Formula; Space group; Theory; Modulus of rigidity (Hill average) [GPa]; Hill Young's modulus EH [GPa]; c11 [GPa]; c12 [GPa]; c44 [GPa]; Poisson's ratio (Voigt–Reuss–Hill average)
K2LaO6Ru; Fm-3m, no. 225; PET-OMAD-S (machine-learned potential); 22.52; 63.13; 204.2; 58.50; 7.36; 0.402